Calculated properties

Na3CaFeO4 (P-1) by r²SCAN+U -> shear modulus 31 GPa, Young's modulus 80 GPa
Ba2Sc2O5 (Pbam) by r²SCAN -> shear modulus 54 GPa, Young's modulus 138 GPa
HgZn2Te3 (Cc) by r²SCAN -> shear modulus 21 GPa, Young's modulus 54 GPa
Si5O(PO4)6 (R-3) by r²SCAN+rVV10 -> shear modulus 72 GPa, Young's modulus 170 GPa